{"compound": "monoclinic Ga₂O₃", "system": "titanium in an interstitial position, in the lowest-lying minimum on its diffusion path", "method": "PBEsol", "remark": "a rival form or path lies close; not checked against measurements", "relaxation volume at charge +4, Fermi level at the top of the valence band [Å³]": 14.2, "defect relaxation volume in charge state +4 at E_F = E_CBM [Å³]": 43.5}